DFT results

1. KCuAu₄ (Cmmm): r²SCAN volume per atom 20.2 Å³/atom